{"compound": "interface between Co(0001) and HfSiO4(100) (zircon type)", "method": "r²SCAN+rVV10 with HSE06 band edges", "electron barrier height [eV]": 2.69}
{"compound": "1L-MoSSe (S side down) on a Rh(111) electrode", "method": "r²SCAN+rVV10 with HSE06 band edges", "remark": "this method failed a lab check: a barrier's change between two contacts, against spectra", "electron barrier height [eV]": 0.740, "hole barrier height [eV]": 1.21}
{"compound": "PtGe2(010)/GaP(110)", "method": "r²SCAN+rVV10 with HSE06 band edges", "remark": "this method failed a lab check: a barrier's change between two metals on one substrate", "electron barrier height [eV]": 1.48, "hole barrier height [eV]": 0.731}
{"compound": "Hf3Ge2(110)/NaBr(110)", "method": "r²SCAN+rVV10 with HSE06 band edges", "remark": "this method failed a lab check: a barrier's change between two metals on one substrate", "electron barrier height [eV]": 0.658, "hole barrier height [eV]": 4.68}
{"compound": "VIr3(111)/BaAgSb(0001)", "method": "r²SCAN+rVV10 with HSE06 band edges", "remark": "this method failed a lab check: a barrier's change between two metals on one substrate", "electron barrier height [eV]": 0.852, "hole barrier height [eV]": -0.497}
{"compound": "Fm-3m Pt(100) on Pm-3m SrTiO3(100), fit 4", "method": "r²SCAN+rVV10 with HSE06 band edges", "remark": "this method failed a lab check: a barrier's change between two metals on one substrate", "electron barrier height [eV]": 0.883, "hole barrier height [eV]": 2.45, "lab value": "Pt on SrTiO3: Schottky barrier for electrons 0.6 eV (n-type, in air)"}
{"compound": "1L-MoTe2 on a TiS2 electrode", "method": "r²SCAN+rVV10 with HSE06 band edges", "remark": "this method failed a lab check: a barrier's change between two contacts, against spectra", "electron barrier height [eV]": 1.38, "hole barrier height [eV]": 0.000582}
{"compound": "Co2B(110)/MnO2(100)", "method": "r²SCAN+rVV10 with HSE06 band edges", "remark": "this method failed a lab check: a barrier's change between two metals on one substrate", "electron barrier height [eV]": 0.423, "hole barrier height [eV]": 1.35}
{"compound": "1L-Sb2Te3 on a 1T-TaSe2 electrode", "method": "r²SCAN+rVV10 with HSE06 band edges", "remark": "this method failed a lab check: a barrier's change between two contacts, against spectra", "electron barrier height [eV]": 0.417, "hole barrier height [eV]": 0.317}
{"compound": "1L-phosphorene on a V(110) electrode", "method": "r²SCAN+rVV10 with HSE06 band edges", "remark": "the sheet didn't stay whole; this method failed a lab check: a barrier's change between two contacts, against spectra", "electron barrier height [eV]": 0.803, "hole barrier height [eV]": 0.715}
{"compound": "hexagonal NbN(10-11)/cubic ZnS(110)", "method": "r²SCAN+rVV10 with HSE06 band edges", "remark": "this method failed a lab check: a barrier's change between two metals on one substrate", "electron barrier height [eV]": 0.932, "hole barrier height [eV]": 2.47}
{"compound": "Au/GaSb(110) interface", "method": "r²SCAN with HSE06 band edges", "remark": "this method failed a lab check: a barrier's change between two contacts on one III–V crystal; this method failed a lab check: a barrier's change between two nitrides or other such compounds on Si or Ge", "electron barrier height [eV]": 0.472, "hole barrier height [eV]": 0.0654, "lab value": "Au on GaSb: Schottky barrier for electrons 0.61 eV (300 K, n-type), Schottky barrier for holes 0.1 eV"}